Calculated properties

Q: What does r2SCAN give for Al on Ti's site next to interstitial H in tetragonal SrTiO3 (I4/mcm) (charge 0) (remark: such values missed their lab check)?
A: The O 1s ΔBE (initial state, defective minus perfect crystal, 2-atom average at 3.6 Å from the defect center) is -0.03 eV, the initial-state O 1s core-level binding energy shift relative to the pristine crystal for an atom 3.8 Å from the defect center is -0.04 eV and the initial-state O 1s core-level binding energy shift relative to the pristine crystal for an atom 4.9 Å from the defect center is 0.37 eV.

Q: What does r2SCAN give for F on O's site next to Y on Ge's site in alpha-quartz GeO2 (P3121) (charge 0) (remark: such values missed their lab check)?
A: The initial-state O 1s core-level binding energy shift relative to the pristine crystal for an atom 2.5 Å from the defect center is -1.46 eV, the initial-state Ge 2p core-level binding energy shift relative to the pristine crystal for an atom 2.7 Å from the defect center is 0.82 eV, the initial-state O 1s core-level binding energy shift relative to the pristine crystal for an atom 2.7 Å from the defect center is -1.41 eV, the initial-state O 1s core-level binding energy shift relative to the pristine crystal for an atom 2.8 Å from the defect center is -1.42 eV, the initial-state O 1s core-level binding energy shift relative to the pristine crystal for an atom 2.9 Å from the defect center is 0.35 eV and the initial-state O 1s core-level binding energy shift relative to the pristine crystal for an atom 3.1 Å from the defect center is 0.50 eV.

Task: estimate the r2SCAN result for a substitutional Li impurity at the Ga site neighboring a substitutional S impurity at the O site in monoclinic gallium sesquioxide (charge 0, on the Ga site with 4 O at 1.84 to 1.87 Å and the O site with 3 Ga at 1.84 to 1.94 Å) (remark: such values missed their lab check).
Answer: initial-state O 1s core-level binding energy shift relative to the pristine crystal for an atom 3.5 Å from the defect center 0.04 eV, initial-state O 1s core-level binding energy shift relative to the pristine crystal for an atom 3.6 Å from the defect center -0.16 eV, initial-state O 1s core-level binding energy shift relative to the pristine crystal for an atom 4.3 Å from the defect center -0.31 eV and initial-state O 1s core-level binding energy shift relative to the pristine crystal for an atom 4.4 Å from the defect center 0.32 eV

Task: estimate the r2SCAN result for a substitutional Sn impurity at the Hf site neighboring a substitutional Ta impurity at the Hf site in monoclinic hafnium(IV) oxide (P2$_1$/c, no. 14) (charge -1) (remark: such values missed their lab check).
Answer: initial-state O 1s core-level binding energy shift relative to the pristine crystal for an atom 5.5 Å from the defect center -0.38 eV

Task: estimate the r2SCAN result for a substitutional La impurity at the Zr site neighboring a vacancy on the O sublattice in monoclinic zirconium(IV) oxide (P2$_1$/c, no. 14) (charge +1, on the O site with 3 Zr at 2.05 to 2.16 Å) (remark: such values missed their lab check).
Answer: initial-state O 1s core-level binding energy shift relative to the pristine crystal for an atom 3.1 Å from the defect center 0.71 eV, initial-state O 1s core-level binding energy shift relative to the pristine crystal for an atom 3.2 Å from the defect center -0.13 eV, O 1s binding energy shift from the defect-free crystal in the initial-state approximation, for one atom 3.3 Å from the defect centre (lower value of 2 site types at this distance) -0.06 eV, initial-state O 1s core-level shift (CLS, binding-energy scale) from pristine bulk for one atom in the shell 3.3 Å from the defect center, higher in value of the shell's 2 site classes 0.22 eV, initial-state O 1s core-level binding energy shift relative to the pristine crystal for an atom 4.0 Å from the defect center 0.23 eV and initial-state O 1s core-level binding energy shift relative to the pristine crystal for an atom 4.6 Å from the defect center 0.43 eV

Task: estimate the r2SCAN result for a substitutional Si impurity at the Y site neighboring a substitutional Zr impurity at the Y site in cubic yttrium sesquioxide (Ia$\bar{3}$, no. 206) (charge 0, on the Y site with 6 O at 2.25 to 2.33 Å) (remark: such values missed their lab check).
Answer: initial-state O 1s core-level binding energy shift relative to the pristine crystal for an atom 3.5 Å from the defect center 0.28 eV, initial-state O 1s core-level binding energy shift relative to the pristine crystal for an atom 3.8 Å from the defect center 0.26 eV, initial-state O 1s core-level binding energy shift relative to the pristine crystal for an atom 4.4 Å from the defect center -0.05 eV, initial-state O 1s core-level binding energy shift relative to the pristine crystal for an atom 4.7 Å from the defect center -0.03 eV and initial-state O 1s core-level binding energy shift relative to the pristine crystal for an atom 4.9 Å from the defect center 0.17 eV

Task: estimate the r2SCAN result for a substitutional La impurity at the Al site neighboring a vacancy on the O sublattice in sapphire (aluminum(III) oxide) (charge +2) (remark: such values missed their lab check).
Answer: initial-state O 1s core-level binding energy shift relative to the pristine crystal for an atom 3.1 Å from the defect center 0.39 eV, initial-state O 1s core-level binding energy shift relative to the pristine crystal for an atom 3.2 Å from the defect center 1.17 eV, initial-state O 1s core-level binding energy shift relative to the pristine crystal for an atom 3.4 Å from the defect center 0.92 eV, O 1s binding energy shift from the defect-free crystal in the initial-state approximation, for one atom 3.6 Å from the defect centre (lower value of 2 site types at this distance) 1.04 eV, initial-state O 1s core-level shift (CLS, binding-energy scale) from pristine bulk for one atom in the shell 3.6 Å from the defect center, higher in value of the shell's 2 site classes 1.12 eV and O 1s binding energy shift from the defect-free crystal in the initial-state approximation, for one atom 3.7 Å from the defect centre (lower value of 2 site types at this distance) 0.27 eV

Q: What does r2SCAN give for a vacancy of O next to interstitial H in MgO (Fm-3m) (charge +1) (remark: such values missed their lab check; the H fills the vacancy)?
A: The O 1s ΔBE (initial state, defective minus perfect crystal, 9-atom average at 2.9 Å from the defect center) is 0.51 eV.

Task: estimate the r2SCAN result for Ge on La's site next to a vacancy of O in hexagonal La2O3 (P-3m1) (charge +1, on the O site with 4 La at 2.37 to 2.45 Å) (remark: such values missed their lab check).
Answer: initial-state O 1s core-level binding energy shift relative to the pristine crystal for an atom 2.2 Å from the defect center 0.60 eV, O 1s ΔBE (initial state, defective minus perfect crystal, 2-atom average at 2.7 Å from the defect center) 0.56 eV, O 1s ΔBE (initial state, defective minus perfect crystal, 2-atom average at 3.2 Å from the defect center) -0.21 eV, O 1s ΔBE (initial state, defective minus perfect crystal, 2-atom average at 3.3 Å from the defect center) 0.21 eV, initial-state O 1s core-level binding energy shift relative to the pristine crystal for an atom 3.6 Å from the defect center 0.26 eV and initial-state O 1s core-level binding energy shift relative to the pristine crystal for an atom 4.4 Å from the defect center -0.22 eV

Q: What does r2SCAN give for a substitutional Hf impurity at the Si site neighboring an interstitial Na atom in α-quartz silicon(IV) oxide (charge +1) (remark: such values missed their lab check)?
A: The initial-state O 1s core-level binding energy shift relative to the pristine crystal for an atom 1.3 Å from the defect center is 0.74 eV, the initial-state O 1s core-level binding energy shift relative to the pristine crystal for an atom 2.2 Å from the defect center is 0.47 eV, the initial-state O 1s core-level binding energy shift relative to the pristine crystal for an atom 2.4 Å from the defect center is 1.37 eV, the initial-state Si 2p core-level binding energy shift relative to the pristine crystal for an atom 2.6 Å from the defect center is 0.81 eV, the initial-state O 1s core-level binding energy shift relative to the pristine crystal for an atom 2.6 Å from the defect center is 1.15 eV and the initial-state O 1s core-level binding energy shift relative to the pristine crystal for an atom 2.7 Å from the defect center is 0.42 eV.

Task: estimate the r2SCAN result for a substitutional Y impurity at the Hf site neighboring an interstitial H atom in ordered Hf$_{0.5}$Zr$_{0.5}$O$_2$ (Pc, no. 7) (polar orthorhombic phase, Hf and Zr in alternate (001) planes, charge -2) (remark: such values missed their lab check).
Answer: initial-state O 1s core-level binding energy shift relative to the pristine crystal for an atom 4.2 Å from the defect center -0.44 eV

Q: What does r2SCAN give for Ti on In's site next to interstitial O in bixbyite In2O3 (Ia-3) (charge +1, on the In site with 6 O at 2.13 to 2.23 Å) (remark: such values missed their lab check)?
A: The initial-state O 1s core-level binding energy shift relative to the pristine crystal for an atom 1.0 Å from the defect center is 2.27 eV, the initial-state O 1s core-level binding energy shift relative to the pristine crystal for an atom 1.5 Å from the defect center is 2.70 eV, the O 1s ΔBE (initial state, defective minus perfect crystal, 2-atom average at 2.1 Å from the defect center) is 0.45 eV, the initial-state O 1s core-level binding energy shift relative to the pristine crystal for an atom 2.2 Å from the defect center is 0.38 eV, the initial-state O 1s core-level binding energy shift relative to the pristine crystal for an atom 2.7 Å from the defect center is 0.39 eV and the initial-state O 1s core-level binding energy shift relative to the pristine crystal for an atom 2.9 Å from the defect center is 0.47 eV.